Computed values

Co atom migration along the coincidence-matched Rh(111)/TiN(111) heterointerface with Ti-terminated TiN, 16:13 heterointerface supercell, azimuthal angle 13.9°, misfit strain of -0.4% and -0.4% accommodated in TiN / r2SCAN (remark: this method missed its lab check; an idealized interface) / vacancy-mediated migration barrier of substitutional Co on Rh sites along [-101], as an Co–vacancy pair: 1.73 eV / vacancy-mediated migration barrier of substitutional Co on Rh sites along [1-21], as an Co–vacancy pair: 1.73 eV